Within r2SCAN meta-GGA, Bi incorporated on the Sn sublattice (Bi<sub>Sn</sub>) (next to 1 Ge and 3 Sn) in monoclinic Sn<sub>5</sub>Ge<sub>2</sub>Si<sub>5</sub> (Pm) (substituted fraction x = 1/10) is found to have a lattice parameter a of 7.352 angstrom, a b-axis lattice constant of 4.210 angstrom, a c of 10.37 angstrom, an average bond length at the dopant site (4 nearest neighbors) of 2.821 angstrom and a ΔV/V (per-atom volumes) of 1.105 %.